Calculated properties

crystal	symmetry	case	functional	remark	result
TaNbSn	I4mm, No. 107	-	PBEsol	-	DOS near EF (about ±0.2 eV) 0.482 states/eV per atom; average vF 4.593 10⁵ m/s
Hf4Te3SeH4I4	R3m	-	PBE0-1/3	-	calculated bandgap energy 3.16 eV
ScI3	R-3, No. 148	free-standing 2D crystal, 1L	rVV10	-	calculated direct gap Eg,dir 2.174 eV
CaMg5P4	P-3m1, No. 164	(11-20) facet, 6.3 Å thick	BEEF-vdW	-	IP 4.80 eV
ThPbI2Br4	Cc	-	r2SCAN	-	atomic volume 40.6 Å³ per atom
CaMgLaAg	P4mm, No. 99	neutral lanthanum-site vacancy, 32-atom supercell, elemental reference states	LDA	doubtful: it includes the strain energy of another functional's geometry	formation energy 1.47 eV
Mg3Y3CuSi2	P-62m	(10-10) surface, 6.2 Å film	PBEsol	-	surface energy per unit area 1.44 J/m²
CrBO4	I-4, No. 82	-	PBEsol+U	-	atomic volume 12.0 Å³ per atom
NiCuTe	F-43m, No. 216	-	r2SCAN	-	length of lattice vector a 5.826 angstrom
MoCr4	I4/m, No. 87	(100) facet, 6.5 Å thick	LDA	-	DOS near EF (about ±0.2 eV) 1.305 states/eV per atom
Cr3Si-type Mo3Al	-	substitutional zinc impurity at the molybdenum site, 1/24 substitution	HSEsol	-	DOS near EF (about ±0.4 eV) 0.382 states/eV per atom
Rb2ZrBr6	Fm-3m, No. 225	(111) facet, 18.4 Å thick	TASK	-	electron affinity 2.94 eV
Sr2Pd4CuGa3	P-4m2, No. 115	-	LDA	doubtful: it includes the strain energy of another functional's geometry	ΔEf -0.63 eV per atom
Pb6S2TeSe3	Cm	-	PBEsol	-	atomic volume 28.2 Å³ per atom
BaYNO	Pca2_1, No. 29	-	PBEsol	-	atomic volume 20.4 Å³ per atom
MgTe	R-3m, No. 166	free-standing 2D crystal, 4-layer slab	r2SCAN+D3(BJ)	-	electron affinity 3.09 eV